Computed values

non-crystalline Si₃N₄ with 4.3 surface NH₂ and 4.3 surface NH per square nanometer, bis(ethylbenzene)molybdenum adsorbed, 1.16 nm² surface unit cell by transition-state theory on r2SCAN+rVV10 (remark: not checked against measurements; a structure isn't fully relaxed; crowded by its periodic images; one patch of a glass that a learned potential made; the slab has a lower form) -> Arrhenius desorption activation energy of the intact molecule at 250 °C 0.91 eV, log10 of the attempt frequency for molecular desorption in s⁻¹ at 250 °C 17.9, log10 of the molecular desorption rate constant in s⁻¹ at 150 °C 7.0, log10 of the molecular desorption rate constant in s⁻¹ at 250 °C 9.2, log10 of the molecular desorption rate constant in s⁻¹ at 350 °C 10.5, log10 of the molecular desorption rate constant in s⁻¹ at 450 °C 11.5
methyl-functionalized amorphous SiO₂ (model of SiOCH) with 2.8 Si-CH₃/nm² and 1.4 OH/nm², Co(CO)3(NO) adsorbed, 1.45 nm² surface unit cell by transition-state theory on HSE06-D3(BJ)//r2SCAN+rVV10 (remark: not checked against measurements; its electronic state is in doubt; one patch of a glass that a learned potential made; the slab may have a lower form) -> Arrhenius desorption activation energy of the intact molecule at 250 °C 0.46 eV, log10 of the molecular desorption rate constant in s⁻¹ at 150 °C 11.4, log10 of the molecular desorption rate constant in s⁻¹ at 250 °C 12.5
bare W(110), (cyclopentadienyl)tris(dimethylamido)hafnium adsorbed on a full inhibitor layer of trimethoxy(propyl)silane (bound by Si(nPr)(OMe)3 → SiC5H13O2* + CH2O* + ½ H2; 2.0 per nm²), 1.48 nm² cell by transition-state theory on rev-vdW-DF2//r2SCAN+rVV10 (remark: not checked against measurements; with estimated vibrations) -> Arrhenius desorption activation energy of the intact molecule at 250 °C 0.70 eV, log10 of the molecular desorption rate constant in s⁻¹ at 150 °C 10.7, log10 of the molecular desorption rate constant in s⁻¹ at 250 °C 12.3
clean Ru(0001), tricarbonyl(trimethylenemethane)ruthenium adsorbed on a full inhibitor layer of isopropanol (bound by iPrOH → C3H7O* + ½ H2; 3.8 per nm²), less one molecule per cell,, 1.57 nm² surface unit cell by transition-state theory on r2SCAN+rVV10 (remark: not checked against measurements; the inhibitors move aside, over an unknown barrier; with estimated vibrations) -> Arrhenius desorption activation energy of the intact molecule at 250 °C 3.19 eV, log10 of the attempt frequency for molecular desorption in s⁻¹ at 250 °C 18.2, log10 of the molecular desorption rate constant in s⁻¹ at 150 °C -19.9, log10 of the molecular desorption rate constant in s⁻¹ at 250 °C -12.6, log10 of the molecular desorption rate constant in s⁻¹ at 350 °C -7.6
a-Al₂O₃ with a surface OH coverage of 7.2 per nm², MoO2Cl2 adsorbed on a full inhibitor layer of ethanol (bound by EtOH + OH* → C2H5O* + H2O; 5.4 per nm²), 1.11 nm² surface unit cell by transition-state theory on r2SCAN+rVV10 (remark: not checked against measurements; one patch of a glass that a learned potential made; the slab has a lower form; with estimated vibrations) -> Arrhenius desorption activation energy of the intact molecule at 400 °C 0.89 eV, log10 of the attempt frequency for molecular desorption in s⁻¹ at 400 °C 18.2, log10 of the molecular desorption rate constant in s⁻¹ at 250 °C 9.6, log10 of the molecular desorption rate constant in s⁻¹ at 400 °C 11.6, log10 of the molecular desorption rate constant in s⁻¹ at 550 °C 12.7
amorphous HfO2 with 6.7 OH per nm², tetrakis(dimethylamido)hafnium adsorbed on a full inhibitor layer of methanethiol (bound by MeSH + OH* → CH3S* + H2O; 3.3 per nm²), less one molecule per cell,, 1.19 nm² cell by transition-state theory on r2SCAN+rVV10 (remark: not checked against measurements; one patch of a glass that a learned potential made; with estimated vibrations) -> Arrhenius desorption activation energy of the intact molecule at 250 °C 1.13 eV, log10 of the attempt frequency for molecular desorption in s⁻¹ at 250 °C 19.1, log10 of the molecular desorption rate constant in s⁻¹ at 150 °C 5.6, log10 of the molecular desorption rate constant in s⁻¹ at 250 °C 8.2, log10 of the molecular desorption rate constant in s⁻¹ at 350 °C 9.9
clean Mo(110), tricarbonyl(2,3-dimethylbutadiene)ruthenium adsorbed, 1.12 nm² surface unit cell by transition-state theory on rev-vdW-DF2//r2SCAN+rVV10 (remark: this method missed its lab check on desorption) -> Arrhenius desorption activation energy of the intact molecule at 250 °C 5.10 eV, log10 of the molecular desorption rate constant in s⁻¹ at 150 °C -39.2, log10 of the molecular desorption rate constant in s⁻¹ at 250 °C -27.6, log10 of the molecular desorption rate constant in s⁻¹ at 350 °C -19.7, log10 of the molecular desorption rate constant in s⁻¹ at 450 °C -14.1
clean Cu(111), RuO4 adsorbed on a full inhibitor layer of hexanethiol (bound by HexSH → C6H13S* + ½ H2; 6.1 per nm²), less one molecule per cell,, 1.48 nm² surface unit cell by transition-state theory on r2SCAN+rVV10 (remark: not checked against measurements; with estimated vibrations) -> Arrhenius desorption activation energy of the intact molecule at 250 °C 3.14 eV, log10 of the attempt frequency for molecular desorption in s⁻¹ at 250 °C 17.0, log10 of the molecular desorption rate constant in s⁻¹ at 150 °C -20.5, log10 of the molecular desorption rate constant in s⁻¹ at 250 °C -13.3, log10 of the molecular desorption rate constant in s⁻¹ at 350 °C -8.4